Simulation summary

| Crystal | System | Theory | Remark | ⁶⁷Zn isotropic hf coupling [MHz] | ⁶⁷Zn hyperfine tensor eigenvalue closest to zero [MHz] | Principal ⁶⁷Zn hyperfine coupling constant of intermediate magnitude [MHz] | Principal value of A(⁶⁷Zn) with the largest magnitude [MHz] |
|---|---|---|---|---|---|---|---|
| amorphous Ga-Zn oxide (Ga:Zn = 1:2) | Zn atom (neighbours O at 1.90, 1.95, 2.11 and 2.36 Å; H at 1.62 Å; nearest metal Zn at 2.83 Å; 1.62 Å from the defect) at interstitial H (charge 0; as H on metal; nearest metals Zn at 1.6 Å, Zn at 1.7 Å, Ga at 2.6 Å, Zn at 2.7 Å and Zn at 2.9 Å) | HSE06 on r²SCAN geometries | a learned potential made the glass; the structure isn't a minimum in HSE06; the isotropic part lacks core polarization; this form is never the stable one in HSE06 | 34.2 | 22.0 | 31.7 | 48.9 |
| amorphous mixed oxide of indium, gallium and zinc in the atomic proportions 1:3:6 | Zn atom (neighbours O at 1.96, 2.04, 2.12 and 2.19 Å; H at 1.70 Å; nearest metal Zn at 2.86 Å; 1.7 Å from the defect) at interstitial H (charge 0; as H on metal; nearest metals Zn at 1.7 Å, Zn at 1.7 Å, Zn at 2.6 Å, Zn at 3.3 Å and Ga at 3.4 Å) | r²SCAN | a learned potential made the glass; the structure isn't a minimum in HSE06; the isotropic part lacks core polarization; this form is never the stable one in HSE06 | 35.3 | 28.9 | 33.1 | 43.9 |
| amorphous InGaZnO4 (a-InGaZnO4) | Zn atom (neighbours O at 1.89, 1.89 and 1.98 Å; H at 1.70 Å; nearest metal Ga at 3.12 Å; 1.7 Å from the defect) at interstitial H (charge 0; as H on metal; nearest metals Zn at 1.7 Å, Zn at 1.7 Å, Ga at 3.1 Å, Ga at 3.2 Å and Zn at 3.4 Å) | HSE06 on r²SCAN geometries | a learned potential made the glass; the structure isn't a minimum in HSE06; the isotropic part lacks core polarization; this form is never the stable one in HSE06 | -52.8 | -31.4 | -60.6 | -66.3 |
| a-Ga-Zn-O (cation ratio Ga:Zn = 1:1) | Zn atom (neighbours O at 1.89, 1.97 and 2.02 Å; nearest metal Ga at 2.78 Å; 1.72 Å from the defect) at an O vacancy (charge +1; the missing O was bonded to 1 Ga and 2 Zn; nearest metals Zn at 1.7 Å, Ga at 1.9 Å, Zn at 2.1 Å, Ga at 3.1 Å and Ga at 3.4 Å) | LAK on r²SCAN geometries | not checked against measurements; a learned potential made the glass; the isotropic part lacks core polarization; this form is never the stable one in HSE06 | 140 | 126 | 130 | 163 |